Q: What does GGA-PBE give for Cd3SiO5 (space group No. 129)?
A: The calculated maximum bandgap in the neighbourhood of the Fermi energy is 0.952 eV and the calculated energy gap between occupied and unoccupied states is 0.952 eV.

Q: What does DFT-LDA give for a sheet of CrSiTe3 (space group No. 148) (2 layers thick)?
A: The electron affinity (EA) is 4.8 eV.

Task: estimate the r²SCAN+D3(BJ)-ATM result for ordered NbAs0.5P0.5(010) (space group No. 44) (15.3 Å thick layer).
Answer: E_vac − EF 4.6 eV

Q: What does GFN1-xTB (tight binding) give for ordered Ge0.25Si0.75 (space group No. 148)?
A: The average DOS within approximately ±0.4 eV of the Fermi level is 0.216 states/eV per atom.

Task: estimate the GGA-PBEsol result for MoGeSi(110) (space group No. 107) (4.6 Å thick layer).
Answer: E_vac − EF 4.3 eV

Task: estimate the GGA-PBE result for CdZn4S3Te2 (space group R3m).
Answer: electron band mass 0.10 m_0

Q: What does PBE+rVV10L give for FeSi-type CrSi?
A: The calculated band gap is 0.0 eV.
As measured, it has a band gap of 0 eV (metallic, no gap).

Task: estimate the DFT-LDA result for PbFCl-type ZrOS(100) (7.2 Å thick layer).
Answer: electron affinity (EA) 4.4 eV

Q: What does GGA-PBE give for WC-type NbN (space group No. 187)?
A: The a-axis lattice constant is 2.954 angstrom, the lattice parameter c is 2.875 angstrom, the density is 8.169 g/cm^3, the average nearest-neighbor distance ⟨dNN⟩ is 2.231 angstrom and the closest atom–atom distance is 2.231 angstrom.
As measured, it has a = 2.95, c = 2.772 Å (WC type, N-deficient, NbN0.80-NbN0.90). As measured, NbN (phase not stated) has a density of 8470 kg/m³.

Task: estimate the PBE+D3(BJ) result for ordered Si0.5Ge1.5CO2 (space group No. 5).
Answer: Hill shear modulus 53.57 GPa, VRH-averaged elastic modulus E 127.2 GPa, maximum phonon frequency at Γ (simulation cell) 847.9 cm⁻¹, excess enthalpy over a mechanical mixture of I-4m2 Ge2CO2 and I-4m2 Si2CO2 -1.809 meV atom⁻¹ and Poisson's ratio νH in the Hill approximation 0.187

Task: estimate the GGA-PBE result for NbTa2C3(010) (space group No. 71) (9.0 Å thick layer).
Answer: surface energy γ 1.5 J m⁻²

Task: estimate the GGA-PBE result for ordered HfSn0.5Si0.25Ge0.25O4 (space group No. 115) (remark: doubtful: it includes the strain energy of another functional's geometry).
Answer: excess enthalpy over a mechanical mixture of I-4m2 Hf2SnSiO8 and I-4m2 Hf2SnGeO8 1.162 meV atom⁻¹

Task: estimate the MACE-MPA-0 (machine-learned potential) result for IrRuO4 (space group No. 113).
Answer: average volume per atom 11 Å3/atom

Task: estimate the optB88-vdW result for B2 AlPd(110) (space group No. 221) (10.8 Å thick layer).
Answer: average DOS within approximately ±0.2 eV of the Fermi level 0.329 states/eV per atom

Task: estimate the PET-OMat-S+D3(BJ) (machine-learned potential) result for a neutral Te vacancy (site 1 of 4) in InGa3Te4 (space group P3m1) (32-atom cell, from the pure elements).
Answer: defect formation energy 1.7 eV

Q: What does GGA-PBEsol give for beta-tin-type InSb(100) (5.8 Å thick layer)?
A: The E_vac − EF is 4.4 eV.
When InSb (F-43m) is measured, the work function is 4.77 eV (300 K, photoelectric emission).

Q: What does PBE+D3(BJ) give for a sheet of WSeTe (space group No. 160) (3 layers thick) (remark: doubtful)?
A: The electron affinity (EA) is 5.1 eV.

Q: What does optB88-vdW give for a sheet of Bi2SSeTe (space group No. 160) (3 layers thick) (remark: doubtful)?
A: The electron affinity (EA) is 4.5 eV.

Q: What does GGA-PBEsol give for a neutral Sb-on-Ta antisite in TaSbO5 (space group Pm) (28-atom cell, from the pure elements) (remark: doubtful)?
A: The defect formation energy is 5.8 eV.

Task: estimate the GGA-PBE result for a (001) film of TaC (thickness ~11 Å, Nb replacing the outermost Ta atoms).
Answer: E_vac − EF 3.6 eV

Task: estimate the GGA-PBE result for a sheet of CuAlI4 (space group C2/m) (3 layers).
Answer: ionization energy 4.3 eV

Task: estimate the DFT-LDA result for the neutral carbon interstitial in rock-salt HfN (space group No. 225) (periodic cell with 32 atoms).
Answer: max. displacement of host atoms 1.393 angstrom

Task: estimate the GGA-PBEsol result for ordered Zr0.5Ti0.5O2(100) (space group No. 12) (12.1 Å thick layer).
Answer: surface energy γ 0.8 J m⁻²

Task: estimate the GGA-PBEsol result for ordered In0.5Ga0.5As0.5Sb0.5 (space group No. 156).
Answer: a-axis lattice constant 4.293 angstrom, lattice parameter c 7.151 angstrom, density 5.546 g/cm^3, average nearest-neighbor distance ⟨dNN⟩ 2.610 angstrom and closest atom–atom distance 2.575 angstrom